Q: What does DFT-r2SCAN give for ZrRu6P4 in P-6m2?
A: The volume per atom is 14 Å3/atom.

Q: What does DFT-r2SCAN give for Mn2TiSb in Fm-3m?
A: The volume per atom is 16 Å3/atom.